When the gas-phase dissociation TeMe(SiH3)⁺ → TeMe⁺ + SiH3 is calculated with ωB97M-V//ωB97X-D3(BJ) (remark: not checked against measurements), the 0 K dissociation energy is 2.97 eV.

We ran r²SCAN-D4//ωB97X-D3(BJ) on the gas-phase dissociative electron attachment e⁻ + GaMe2Br → GaMe2 + Br⁻ (remark: not checked against measurements) and found that its thermodynamic threshold (T = 0 K) is 0.80 eV.

When the etch step (*Si)SiF3 + HCl(g) → *SiH + SiClF3(g) (HCl breaking the last Si-Si back bond; once the site has reacted with 2 HF) on Si(111), with one H on each top Si atom (1.15 nm² cell) is calculated with transition-state theory on rev-vdW-DF2//r²SCAN+rVV10 (remark: r2SCAN+rVV10 missed its lab check on barriers; a higher saddle may lie on the way; other bonds change too), the lg(r/s⁻¹) per free surface site at 25 °C, starting from the gas at a pressure of 1 Torr is -21.0, the lg(r/s⁻¹) per free surface site at 250 °C, starting from the gas at a pressure of 1 Torr is -10.6, the lg(r/s⁻¹) per free surface site at 600 °C, starting from the gas at a pressure of 1 Torr is -4.9, the lg(k/s⁻¹) at 25 °C, reactant already adsorbed is -14.6 and the lg(k/s⁻¹) at 250 °C, reactant already adsorbed is -3.1.

We ran ωB97M-V//ωB97X-D3(BJ) on gaseous WCp(CO)(NO)⁺ (doublet, cation of: carbonyl(cyclopentadienyl)(nitrosyl)tungsten) and found that its ΔEel(doublet → quartet) is 0.26 eV.